{"formula": "Se2W", "sg": "P6_3/mmc", "xc": "r2SCAN with independent particles and HSE06's gap, at 589 nm", "Δn at 589 nm (for hν < direct Eg)": 1.129, "index of refraction at λ = 589 nm (if hν is below the direct bandgap)": 4.30}
{"formula": "Zr2ReCN", "sg": "P4/nmm", "xc": "PBEsol", "magnetization M [Bohr magnetons per atom]": 0.00}
{"formula": "AlInO6Zn3", "sg": "R3m", "xc": "r2SCAN", "formation energy per atom [eV per atom]": -2.06}
{"formula": "AcBiO4", "sg": "Cmcm", "xc": "HSE06", "theoretical lowest direct bandgap [eV]": 1.38, "theoretical density [g/cm^3]": 8.67}
{"formula": "Mg2O4Si", "sg": "Cmc2_1", "xc": "r2SCAN", "κ_lat along the a axis at 300 K from the phonon Boltzmann equation in r2SCAN [W/(m K)]": 14.03, "BTE-calculated b-direction phonon thermal conductivity κph at 300 K in r2SCAN [W/(m K)]": 6.77, "lattice thermal conductivity along the c axis at 300 K (BTE, r2SCAN) [W/(m K)]": 9.03, "phonon MFP at 50% of cumulative κL at 300 K from the Boltzmann transport equation with r2SCAN [nm]": 18.9, "isotopically pure average lattice thermal conductivity at 300 K (r2SCAN, BTE) [W/(m K)]": 10.06, "four-phonon scattering rate of heat-carrying phonons normalized to their total rate at 300 K (Boltzmann equation, r2SCAN functional) [%]": 8.3, "experiment": "Mg2O4Si (forsterite, Pnma): thermal conductivity = 3.35 W/(m K) (298 K, substrate ceramic)"}
{"formula": "NNaO3Sc3", "sg": "Pm-3m", "xc": "r2SCAN", "photon-energy span of the optically clear window above the lowest-lying plasmon mode [eV]": 1.88, "photon-energy span of the hyperbolic band [eV]": 0.00, "chroma in the L*a*b* color space": 66, "CIE 1976 lightness (L*)": 50, "a*": 46, "CIE b*": 48}
{"formula": "BeP4Zn", "sg": "P4_1", "xc": "r2SCANh", "magnetization M [Bohr magnetons per atom]": 0.00}
{"formula": "BaHfSbScSe6", "sg": "Pc", "xc": "HSEsol", "theoretical electronic band gap [eV]": 1.70}
{"formula": "As2Ge3HgSi4", "sg": "C2", "xc": "QSGW with the vertex", "bandgap Eg (QSGW + vertex) [eV]": 1.10, "smallest direct gap in vertex-corrected quasiparticle self-consistent GW [eV]": 1.36}
{"formula": "CsF4Hg", "sg": "C2/c", "case": "(11-1) facet", "xc": "r2SCAN+rVV10", "surface energy per unit area [J/m2]": 0.34}
{"formula": "Mg4NiO5", "sg": "I4/mmm", "xc": "r2SCAN+U", "bulk modulus B0 [GPa]": 173}
{"formula": "La2S3", "sg": "Immm", "case": "temperature: 300", "xc": "Boltzmann equation in PET-MAD, on a structure that the potential relaxed and DFT didn't", "coherence (tunnelling) conductivity normalised to total κL at 300 K (BTE, MLIP force constants) [%]": 1.71, "4ph share of the total scattering rate of heat-carrying phonons at 300 K (phonon BTE with an ML potential) [%]": 7.3, "Λ50 at 300 K (phonon BTE, MLIP) [nm]": 49.1, "BTE-calculated a-axis lattice thermal conductivity κL at T = 300 K using a machine learning potential (MLP) [W/(m K)]": 7.13, "BTE-calculated LTC along the b axis at 300 K using a machine-learning force field (MLFF) [W/(m K)]": 3.34, "c-axis phonon thermal conductivity κph at T = 300 K (Boltzmann transport equation, MLFF) [W/(m K)]": 5.90, "experiment": "La2S3 (phase not stated): thermal conductivity = 2.3 W/(m K) (293 K); La2S3 (γ, Th3P4-defect structure, I-43d): thermal conductivity = 2.3 W/(m K)"}
{"formula": "half-Heusler CoSnTa", "sg": "F-43m", "xc": "TASK", "theoretical min. direct gap minus Eg (TASK mGGA) [eV]": 0.62}
{"formula": "Cs7Lu3Ga4HfO16", "sg": "P-4", "case": "(101) surface", "xc": "r2SCAN", "remark": "may be polar", "surface energy per unit area [J/m2]": 0.80}
{"formula": "As2Mg2Zn", "sg": "Fdd2", "case": "carriers: both", "xc": "HSE06", "minimum vertical separation between the two lowest conduction bands near the CBM (HSE06, up to 5 eV) [eV]": 0.90, "HSE06 hole effective mass along the lightest direction [m0]": 0.35, "largest eigenvalue of the HSE06 hole effective mass tensor [m0]": 0.65, "assured DOS mass md* for holes from HSE06 [m0]": 0.34, "Nv*K* for holes (HSE06)": 0.7, "assured hole Fermi surface complexity factor (HSE06)": 0.7}
{"formula": "Pb4Bi3", "sg": "P63/m", "xc": "r2SCAN+rVV10", "bulk modulus B0 [GPa]": 47}
{"formula": "K2NaSbSeS3", "sg": "P21", "xc": "r2SCAN+rVV10, for one domain at 0 K", "magnitude of d33 along [001] [pC/N]": 0.0}
{"formula": "Co5Hf4MgSb5TeTi", "sg": "P3m1", "xc": "r2SCAN", "theoretical density [g/cm^3]": 9.02, "cohesive energy [eV per atom]": 4.77}
{"formula": "AlScSe3", "sg": "R3m", "case": "temperature: 300", "xc": "Boltzmann equation in PET-MAD, on a structure that the potential relaxed and DFT didn't", "orientationally averaged κph at T = 300 K from the BTE with MLIP force constants [W/(m K)]": 10.99, "phonon thermal conductivity in the direction of highest conductivity at 300 K from Boltzmann transport calculations with an ML potential [W/(m K)]": 15.70, "lowest directional lattice thermal conductivity at 300 K from the Boltzmann transport equation with a machine-learning interatomic potential [W/(m K)]": 1.58, "lattice thermal conductivity anisotropy ratio κ_max/κ_min at 300 K (BTE, machine-learned potential)": 9.92, "average isotopically pure lattice thermal conductivity at 300 K (BTE, machine-learning potential) [W/(m K)]": 11.51, "avg. phonon linewidth/frequency (300 K, BTE, ML potential) [%]": 0.90}
{"formula": "ThCr2Si2-type Co2ScSi2", "xc": "phonons alone in r2SCAN, at 300 K", "r2SCAN electron mean free path at 300 K [nm]": 11.1}
{"formula": "Ag2KS4Sb", "sg": "I-42m", "case": "(100) facet", "xc": "r2SCAN", "surface energy per unit area [J/m2]": 0.20}
{"formula": "GaGeInN4Zn", "sg": "I-4", "xc": "HSE06", "theoretical lowest direct bandgap [eV]": 1.93, "theoretical E_gap with SO coupling [eV]": 1.93, "theoretical density [g/cm^3]": 6.40, "formation energy with respect to competing phases [meV per atom]": 79}
{"formula": "MoO3", "sg": "P31c", "xc": "HSE06", "theoretical electronic band gap [eV]": 3.85, "experiment": "MoO3 (Pnma): optical gap = 3.05 eV (direct edge, optical spectra)"}
{"formula": "ScAsO4", "sg": "I41/amd", "case": "temperature: 300", "xc": "Boltzmann equation in PET-MAD, on a structure that the potential relaxed and DFT didn't", "coherence (tunnelling) conductivity normalised to total κL at 300 K (BTE, MLIP force constants) [%]": 4.66, "4ph share of the total scattering rate of heat-carrying phonons at 300 K (phonon BTE with an ML potential) [%]": 6.4, "Λ50 at 300 K (phonon BTE, MLIP) [nm]": 26.7, "BTE-calculated a-axis lattice thermal conductivity κL at T = 300 K using a machine learning potential (MLP) [W/(m K)]": 9.35, "BTE-calculated LTC along the b axis at 300 K using a machine-learning force field (MLFF) [W/(m K)]": 9.35, "c-axis phonon thermal conductivity κph at T = 300 K (Boltzmann transport equation, MLFF) [W/(m K)]": 13.49}
{"formula": "Ba2Bi4CsO12", "sg": "P4/mmm", "xc": "r2SCAN+rVV10", "magnetization M [Bohr magnetons per atom]": 0.00}
{"formula": "As3KSi3", "sg": "Cmc2_1", "case": "bands: hse06, direction: fastest, kelvin: 300, field: 100, length: 50", "xc": "ensemble Monte Carlo (on r2SCAN's valleys corrected by HSE06)", "remark": "still rising where the simulation ends", "electron peak velocity v_peak [10⁷ cm/s]": 0.76}
{"formula": "Hf2Nb9Tc", "sg": "P4/mmm", "xc": "linear response in PBEsol", "electron-phonon interaction constant λ": 1.24}
{"formula": "F5KNaNbO", "sg": "Pna2_1", "xc": "r2SCAN, of the electrons alone, at long wavelengths", "Δn": 0.039, "refr. index": 1.458}
{"formula": "BaCe2O2Te2", "sg": "I4/mmm", "xc": "r2SCAN", "remark": "the magnetic order is undecided", "maximum magnetic moment on an individual atom [μB]": 0.92, "net magnetization [T]": 0.13}
{"formula": "LaO4Pa", "sg": "R-3m", "case": "temperature: 300", "xc": "Boltzmann equation in PET-MAD, on a structure that the potential relaxed and DFT didn't", "coherence (tunnelling) conductivity normalised to total κL at 300 K (BTE, MLIP force constants) [%]": 8.99, "4ph share of the total scattering rate of heat-carrying phonons at 300 K (phonon BTE with an ML potential) [%]": 6.6, "Λ50 at 300 K (phonon BTE, MLIP) [nm]": 12.7, "BTE-calculated a-axis lattice thermal conductivity κL at T = 300 K using a machine learning potential (MLP) [W/(m K)]": 4.41, "BTE-calculated LTC along the b axis at 300 K using a machine-learning force field (MLFF) [W/(m K)]": 4.41, "c-axis phonon thermal conductivity κph at T = 300 K (Boltzmann transport equation, MLFF) [W/(m K)]": 6.41}
{"formula": "BeAl2Se4", "sg": "Fd-3m", "xc": "r2SCAN", "pressure derivative of the highest zone-centre vibrational frequency [cm⁻¹ per GPa]": 7.80, "Gruneisen parameter of the highest-frequency Gamma-point phonon": 1.35, "pressure slope dν/dP of the highest-wavenumber Raman band [cm⁻¹ per GPa]": 11.61, "lowest Grüneisen coefficient of Brillouin-zone-centre vibrations with frequencies exceeding 50 cm⁻¹": -0.21, "bulk modulus from hydrostatic compression [GPa]": 79, "highest Γ-point phonon frequency without LO–TO splitting [cm-1]": 459}
{"formula": "BeGa4MgMn2Mo3O16", "sg": "P3m1", "xc": "HSE06", "maximum magnetic moment on an individual atom [μB]": 4.17, "FM stabilisation energy against the most favourable competing order [meV per magnetic atom]": -1}